Computed values

When the gas-phase reaction RuCp2 + Si(OH)3(Si(OH)3) → Ru(Si(OH)3)Cp + Si(OH)3(cyclo[CHCHCHCHCH]) (second reactant: a molecular model of an oxygen vacancy, which is an Si-Si bond; surface modeled: silica) is calculated with ωB97X-D3(BJ), the TS entropy at 298 K and 1 bar relative to separated reactants (singlet pathway, step 1 of 2) is -197.6 J/(mol K) and the zero-point energy contribution to the transition-state enthalpy relative to the separated reactants (singlet pathway, step 1 of 2) is 7.0 kJ mol⁻¹.
When the reaction O-H* + HfCp(NMe2)3 → O-Hf(C5H5)(NMe2)2* + HNMe2 (HfCp(NMe2)3 = (cyclopentadienyl)tris(dimethylamido)hafnium) at a full inhibitor layer of hexafluoroacetylacetone (enol) (bound by Hhfac + OH* → C5HO2F6* + H2O; 2.5 per nm²) on amorphous HfO2 with 6.7 OH per nm² (1.19 nm² cell, gas at 10 Pa) is calculated with transition-state theory on HSE06-D3(BJ)//r2SCAN+rVV10 (remark: not checked against measurements; from a constrained structure, not a true saddle; one patch of a glass that a learned potential made; the final products' energy is unknown; with estimated vibrations), the common logarithm of the net per-site reaction rate in s⁻¹ at 150 °C, competition from other reactions ignored is -59.7, the common logarithm of the net per-site reaction rate in s⁻¹ at 250 °C, competition from other reactions ignored is -49.6 and the common logarithm of the net per-site reaction rate in s⁻¹ at 350 °C, competition from other reactions ignored is -42.8.
When a single gas-phase pair of neutral Xe and Ta atoms (pair energy minus the sum of the isolated-atom energies, lowest state found) is calculated with scalar-relativistic r2SCAN (remark: not checked against measurements; lacks spin-orbit coupling, which matters here), the interatomic potential at 2 Å is 6.737 eV, the interatomic potential at 2.2 Å is 2.957 eV, the interatomic potential at 2.4 Å is 1.237 eV, the interatomic potential at 2.6 Å is 0.503 eV, the interatomic potential at 2.8 Å is 0.226 eV and the interatomic potential at 3 Å is 0.125 eV.
We ran RPBE//rev-vdW-DF2 on PF3* on Ni/Si-terminated NiSi(111) with Si* preadsorbed at 13.0 nm⁻² (surface cell area 1.54 nm²) (remark: the same calculation in rev-vdW-DF2 missed its lab check on clean surfaces; the search may have missed a lower arrangement of the layer; the clean surface's cell may differ in width) and found that its adsorption energy relative to that on the clean surface (positive = destabilized) is 0.56 eV.
We ran rev-vdW-DF2//r2SCAN+rVV10 on an inhibitor layer of 3-hexyne (bound by hexyne + H* → C6H11*) on Si(100) (2×1) reconstructed surface with every dimer atom capped by one H (1.18 nm² supercell) (remark: r2SCAN+rVV10 missed its lab check on layers' densities and losses; this layer may not form) and found that its areal density at saturation (limit: no sites left, or further molecules bound more than 0.5 eV less strongly than the first) is 3.4 molecules per nm².
When an In atom (bonded to 6 O; 3.91 Å from the defect) at an O vacancy (charge 0; the missing O was bonded to 1 In, 1 Ga and 1 Zn; nearest metals In at 1.7 Å, Zn at 2.0 Å, Ga at 2.1 Å, Zn at 2.8 Å and Ga at 3.1 Å) in melt-quenched amorphous InGaZnO4 (quench rate 3 K/ps) is calculated with HSE06 on r2SCAN geometries (remark: such values missed their lab check, which had only other elements; a learned potential made the glass; it may ionize in a larger cell), the ¹¹⁵In nuclear quadrupole coupling constant (C_Q) is 187 MHz.
We ran B3LYP-D4/C-PCM with no outer waters on the aqueous [WO2(C6H6O7)(OH)]⁻ ion (distorted octahedral, singlet, ligand bound by 1 alcohol O and 2 carboxyl O, protonated at carboxyl O ×2; ligand, in any protonation state: citrate) and found that its highest vibrational wavenumber in the harmonic approximation is 3789 cm⁻¹.
We ran HSE06 on r2SCAN geometries on an O atom (bonded to 3 In; to 4 In without the defect; 2.69 Å from the defect) at an O vacancy holding one H (charge +1; as H on metal; the missing O was bonded to 3 In and 1 Ga; nearest metals In at 2.1 Å, In at 2.4 Å, In at 2.5 Å, Ga at 3.2 Å and Ga at 3.4 Å) in a-InGaO (In:Ga = 3:1) (remark: such values missed their lab check; a learned potential made the glass; includes a lasting rearrangement of the glass) and found that its ¹⁷O QCC (C_Q) is 5.20 MHz.
We ran rev-vdW-DF2 on cyclo[C(CHCH2)CHCHCHCH] adsorbed on Co(0001) and found that its q_Bader(ads) is -0.75 e, its ΔΦ upon adsorption (1 adsorbate per 0.85 nm²) is -1.20 eV and its largest harmonic frequency of the adsorbed species is 3091 cm⁻¹.
When a Ti atom (in C6H18N3Ti; bonded to 3 N, and to 3 Ru of the surface) of the adsorbed product of the step Ti(NMe2)4 → Ti(NMe2)3* + NMe2* on uncovered (0001) face of ruthenium (at a coverage of 0.99/nm²) is calculated with RPBE ΔSCF on r2SCAN+rVV10 geometries (remark: its lab check passed, but had no case like this; its calibration, in a metal, may not carry over; the product may have lower forms; less sure for a transition metal in a compound), the Ti 2p3/2 core-level binding energy relative to EF (calibrated against one experimental peak) is 454.54 eV.
We ran ωB97M-V//ωB97X-D3(BJ) on the gas-phase dissociative electron attachment e⁻ + PO(OMe) → P(OMe) + O⁻ (remark: not checked against measurements) and found that its thermochemical threshold at 0 K is 5.77 eV.
We ran r2SCAN+rVV10 on rescaled r2SCAN geometries on O trapped at a vacancy of Si in Ni2Si (Pnma) (remark: not checked against measurements) and found that its log10 of the vacancy-to-host-atom ratio at which half of the oxygen is trapped at 100 °C is -10.6, its log10 of the vacancy-to-host-atom ratio at which half of the oxygen is trapped at 400 °C is -6.0 and its log10 of the vacancy-to-host-atom ratio at which half of the oxygen is trapped at 800 °C is -3.9.